TiW7(112) surface (P4/mmm) by r2SCAN => workfunction 4.8 eV
Hf2MgN3(130) surface (Immm) by r2SCAN => workfunction 1.9 eV
V3GaN (Cmcm), (130) surface by r2SCAN => workfunction 4.3 eV
N5NbSc4(001) surface (I4/m) by r2SCAN => workfunction 2.3 eV